First-principles data

Formula  Symmetry  Theory  Real part of the relative permittivity at 633 nm  Dielectric loss factor ε″ at 633 nm wavelength
V₈Ga  Fmmm, No. 69  r2SCAN  0.42  25
Sc6Cu5Ge  Immm  r2SCAN  0.20  10